DFT results

Crystal & Case & Functional & Distance between the Ir–Ir neighbours stretched most by the load at 0% strain [Å] & Largest interstitial hole radius at 0% strain, measured to the nearest atom centre [Å] \\
\hline
substitutional thorium impurity at the Σ5 (310)[001] symmetric tilt grain boundary in face-centered cubic iridium & 44-site bicrystal (narrowest width 3.9 Å, GBs 14 Å apart) with one Th per 0.23 nm² of GB, stretched normal to the GB plane at 0 K with the lateral cell vectors frozen, strain defined with respect to the clean GB cell's length & DFT (r2SCAN) & 2.65 & 2.2 \\